* monoclinic TaRh intermetallic in P2/m: DFT (PBEsol) d_min(Rh–any atom) 2.724 angstrom